Simulation summary

formula & space group & case & theory & remark & largest single-site spin moment (m$_{max}$) [Bohr magnetons] \\
\hline
VWTa$_{2}$S$_{8}$ & P3m1 & P substitutional on S (site 6 of 8), 1 of 24 replaced & HSE06+D3(BJ) & - & 1.131 \\
Ba2UCu2S5 & C2/m & - & DFT-r2SCAN & - & 2.076 \\
VCaAs$_{2}$O$_{8}$ (100) surface & C2/m & 8.0-Å-thick slab & DFT-PBEsol & - & 0.258 \\
HfMnF$_{6}$ & Fm-3m & - & DFT-PBEsol & - & 4.370 \\
MoGeO$_{4}$ & I4$_{1}$md & - & HSE12s & doubtful: differences from other cells or methods may come from unequal k-meshes, smearings or other settings & 1.298 \\
NiFeCoO$_{4}$ & Imma & - & DFT-r2SCAN & - & 3.784 \\
BiFeBa$_{2}$O$_{6}$ & I4/mmm & - & HISS & not the ground state & 3.803 \\
Np2Ni2In & P4/mbm & (100) surface, 3.5 Å film & DFT-PBEsol & not the ground state; doubtful & 3.531 \\